{"compound": "ordered Cd₀.₇₅Zn₀.₂₅O", "space_group": "P4̄3m, no. 215", "system": "biaxial ε∥ = -1%, (110) plane", "method": "r²SCAN+D3(BJ)-ATM", "ΔE vs. the undeformed cell [meV atom⁻¹]": 1.102, "mean in-plane stress σ∥ (positive = tensile) [GPa]": -1.157}
{"compound": "Ba2SrS3", "space_group": "Immm", "method": "SOGGA11", "lowest optical phonon frequency at Γ (imaginary shown as negative) [1/cm]": 55.22}